Simulation summary

At the DFT-PBEsol level, the (001) surface of MoAlB MAB phase (Cmcm) (4.6 Å film) shows a work function of 4.43 eV.

According to DFT-PBEsol, a (1 0 0)-oriented surface of In$_2$AlNSb$_2$ (I$\bar{4}$m2) (8.2 Å thick film) has a work function of 4.24 eV.

According to DFT-PBEsol, a (11$\bar{2}$0)-oriented surface of PdAuSn$_2$ (P$\bar{3}$m1) (6.2 Å thick film) has a work function of 4.27 eV.

At the DFT-r2SCAN level, a (0 0 1)-oriented surface of Zr$_2$N (P4$_2$/mnm) (6.5 Å thick film) shows a work function of 3.01 eV.